Calculated properties

According to r2SCAN+rVV10, GeS2 (P42/nmc) (temperature: 300) has a lattice thermal conductivity in its best direction at 300 K by the Boltzmann equation in r2SCAN of 35.90 W/(m K), a mean lattice thermal conductivity with one isotope of each element at 300 K by the Boltzmann equation in r2SCAN of 25.73 W/(m K), a share of the heat-carrying phonons' scattering that is by four-phonon collisions at 300 K by the Boltzmann equation in r2SCAN of 9.0 %, a free path beyond which half of the heat is carried at 300 K by the Boltzmann equation in r2SCAN of 51.9 nm, a lattice thermal conductivity along a at 300 K by the Boltzmann equation in r2SCAN of 35.90 W/(m K) and a lattice thermal conductivity along b at 300 K by the Boltzmann equation in r2SCAN of 35.90 W/(m K).
According to DFT-r2SCAN, Sr2EuNb4O8Te (P21/m) (temperature: 300) (remark: without scattering by spins) has a lattice thermal conductivity in its best direction at 300 K by the Boltzmann equation in r2SCAN of 12.44 W/(m K), a mean lattice thermal conductivity with one isotope of each element at 300 K by the Boltzmann equation in r2SCAN of 8.81 W/(m K), a lattice thermal conductivity along a at 300 K by the Boltzmann equation in r2SCAN of 12.44 W/(m K), a lattice thermal conductivity along b at 300 K by the Boltzmann equation in r2SCAN of 11.93 W/(m K) and a lattice thermal conductivity along c at 300 K by the Boltzmann equation in r2SCAN of 1.94 W/(m K).
At the DFT-r2SCAN level, HfSnO4 (Cmmm) (temperature: 300) shows a lattice thermal conductivity in its best direction at 300 K by the Boltzmann equation in r2SCAN of 46.50 W/(m K), a mean lattice thermal conductivity with one isotope of each element at 300 K by the Boltzmann equation in r2SCAN of 33.54 W/(m K), a share of the heat-carrying phonons' scattering that is by four-phonon collisions at 300 K by the Boltzmann equation in r2SCAN of 3.6 %, a free path beyond which half of the heat is carried at 300 K by the Boltzmann equation in r2SCAN of 75.2 nm, a lattice thermal conductivity along a at 300 K by the Boltzmann equation in r2SCAN of 25.28 W/(m K) and a lattice thermal conductivity along b at 300 K by the Boltzmann equation in r2SCAN of 26.95 W/(m K).
At the r2SCAN+rVV10 level, NaAlSn5 (P1) (temperature: 300) shows a lattice thermal conductivity in its best direction at 300 K by the Boltzmann equation in r2SCAN of 1.38 W/(m K), a mean lattice thermal conductivity with one isotope of each element at 300 K by the Boltzmann equation in r2SCAN of 1.19 W/(m K), a share of the heat-carrying phonons' scattering that is by four-phonon collisions at 300 K by the Boltzmann equation in r2SCAN of 20.9 %, a free path beyond which half of the heat is carried at 300 K by the Boltzmann equation in r2SCAN of 78.7 nm, a lattice thermal conductivity along a at 300 K by the Boltzmann equation in r2SCAN of 1.06 W/(m K) and a lattice thermal conductivity along b at 300 K by the Boltzmann equation in r2SCAN of 1.32 W/(m K).
At the r2SCAN+rVV10 level, Cs2RbInBiAs (Ima2) (temperature: 300) shows a lattice thermal conductivity in its best direction at 300 K by the Boltzmann equation in r2SCAN of 0.48 W/(m K), a mean lattice thermal conductivity with one isotope of each element at 300 K by the Boltzmann equation in r2SCAN of 0.35 W/(m K), a share of the heat-carrying phonons' scattering that is by four-phonon collisions at 300 K by the Boltzmann equation in r2SCAN of 18.1 %, a free path beyond which half of the heat is carried at 300 K by the Boltzmann equation in r2SCAN of 11.0 nm, a lattice thermal conductivity along a at 300 K by the Boltzmann equation in r2SCAN of 0.48 W/(m K) and a lattice thermal conductivity along b at 300 K by the Boltzmann equation in r2SCAN of 0.24 W/(m K).
At the DFT-r2SCAN level, 6H-GaN (temperature: 300) shows a lattice thermal conductivity in its best direction at 300 K by the Boltzmann equation in r2SCAN of 177.09 W/(m K), a mean lattice thermal conductivity with one isotope of each element at 300 K by the Boltzmann equation in r2SCAN of 220.13 W/(m K), a share of the heat-carrying phonons' scattering that is by four-phonon collisions at 300 K by the Boltzmann equation in r2SCAN of 5.0 %, a free path beyond which half of the heat is carried at 300 K by the Boltzmann equation in r2SCAN of 272.0 nm, a lattice thermal conductivity along a at 300 K by the Boltzmann equation in r2SCAN of 177.09 W/(m K) and a lattice thermal conductivity along b at 300 K by the Boltzmann equation in r2SCAN of 177.09 W/(m K). Measurements on GaN (wurtzite, P63mc) find a thermal conductivity of 215 W/(m K) (in the basal plane, low defect density, natural isotopes).
At the DFT-r2SCAN level, ZnGaON (P3m1) (temperature: 300) shows a lattice thermal conductivity in its best direction at 300 K by the Boltzmann equation in r2SCAN of 74.69 W/(m K), a mean lattice thermal conductivity with one isotope of each element at 300 K by the Boltzmann equation in r2SCAN of 75.97 W/(m K), a share of the heat-carrying phonons' scattering that is by four-phonon collisions at 300 K by the Boltzmann equation in r2SCAN of 7.0 %, a free path beyond which half of the heat is carried at 300 K by the Boltzmann equation in r2SCAN of 375.0 nm, a lattice thermal conductivity along a at 300 K by the Boltzmann equation in r2SCAN of 74.69 W/(m K) and a lattice thermal conductivity along b at 300 K by the Boltzmann equation in r2SCAN of 74.69 W/(m K).
At the DFT-r2SCAN level, Cs2Rb2Ag2In5GaTe12 (C2/c) (temperature: 300) shows a lattice thermal conductivity in its best direction at 300 K by the Boltzmann equation in r2SCAN of 0.24 W/(m K), a mean lattice thermal conductivity with one isotope of each element at 300 K by the Boltzmann equation in r2SCAN of 0.21 W/(m K), a share of the heat-carrying phonons' scattering that is by four-phonon collisions at 300 K by the Boltzmann equation in r2SCAN of 34.6 %, a free path beyond which half of the heat is carried at 300 K by the Boltzmann equation in r2SCAN of 1.9 nm, a lattice thermal conductivity along a at 300 K by the Boltzmann equation in r2SCAN of 0.24 W/(m K) and a lattice thermal conductivity along b at 300 K by the Boltzmann equation in r2SCAN of 0.22 W/(m K).
According to DFT-r2SCAN, KLa2Ga3Ge5As4O2 (P21/m) (temperature: 300) has a lattice thermal conductivity in its best direction at 300 K by the Boltzmann equation in r2SCAN of 9.15 W/(m K), a mean lattice thermal conductivity with one isotope of each element at 300 K by the Boltzmann equation in r2SCAN of 6.62 W/(m K), a share of the heat-carrying phonons' scattering that is by four-phonon collisions at 300 K by the Boltzmann equation in r2SCAN of 7.5 %, a free path beyond which half of the heat is carried at 300 K by the Boltzmann equation in r2SCAN of 35.4 nm, a lattice thermal conductivity along a at 300 K by the Boltzmann equation in r2SCAN of 8.11 W/(m K) and a lattice thermal conductivity along b at 300 K by the Boltzmann equation in r2SCAN of 9.15 W/(m K).
According to DFT-r2SCAN, Cs3SrSiS4I (P21/c) (temperature: 300) has a lattice thermal conductivity in its best direction at 300 K by the Boltzmann equation in r2SCAN of 0.31 W/(m K), a mean lattice thermal conductivity with one isotope of each element at 300 K by the Boltzmann equation in r2SCAN of 0.26 W/(m K), a share of the heat-carrying phonons' scattering that is by four-phonon collisions at 300 K by the Boltzmann equation in r2SCAN of 18.5 %, a free path beyond which half of the heat is carried at 300 K by the Boltzmann equation in r2SCAN of 5.6 nm, a lattice thermal conductivity along a at 300 K by the Boltzmann equation in r2SCAN of 0.19 W/(m K) and a lattice thermal conductivity along b at 300 K by the Boltzmann equation in r2SCAN of 0.28 W/(m K).
At the DFT-r2SCAN level, Hf2IrCuSn2 (P-4m2) (temperature: 300) shows a lattice thermal conductivity in its best direction at 300 K by the Boltzmann equation in r2SCAN of 11.85 W/(m K), a mean lattice thermal conductivity with one isotope of each element at 300 K by the Boltzmann equation in r2SCAN of 11.39 W/(m K), a share of the heat-carrying phonons' scattering that is by four-phonon collisions at 300 K by the Boltzmann equation in r2SCAN of 3.5 %, a free path beyond which half of the heat is carried at 300 K by the Boltzmann equation in r2SCAN of 63.4 nm, a lattice thermal conductivity along a at 300 K by the Boltzmann equation in r2SCAN of 11.85 W/(m K) and a lattice thermal conductivity along b at 300 K by the Boltzmann equation in r2SCAN of 11.85 W/(m K).
At the DFT-r2SCAN level, Cu4TiTeSe3 (R3m) (temperature: 300) shows a lattice thermal conductivity in its best direction at 300 K by the Boltzmann equation in r2SCAN of 3.36 W/(m K), a mean lattice thermal conductivity with one isotope of each element at 300 K by the Boltzmann equation in r2SCAN of 3.32 W/(m K), a share of the heat-carrying phonons' scattering that is by four-phonon collisions at 300 K by the Boltzmann equation in r2SCAN of 11.5 %, a free path beyond which half of the heat is carried at 300 K by the Boltzmann equation in r2SCAN of 117.8 nm, a lattice thermal conductivity along a at 300 K by the Boltzmann equation in r2SCAN of 3.36 W/(m K) and a lattice thermal conductivity along b at 300 K by the Boltzmann equation in r2SCAN of 3.36 W/(m K).